| compound | symmetry | system | theory | result |
|---|---|---|---|---|
| SnGe11 | Pm | neutral Ge vacancy (site 5 of 11), 24-atom cell | GFN1-xTB (tight binding) | DOS within ~0.4 eV of EF 0.331 states/eV per atom |
| Cd2SnPbP3Sb | P1 | - | PBEsol | enthalpy of mixing ΔH_mix from the C2 end members Cd2Sn2P3Sb and Cd2Pb2P3Sb 0.069 meV atom⁻¹ |
| PdBr3 | C2/m, #12 | 2D slab, 3 monolayers | HSE06+D3(BJ) | WF 6.18 eV |
| TaNb3As2P2 | Cm, #8 | - | r2SCAN | heat of formation -0.91 eV per atom |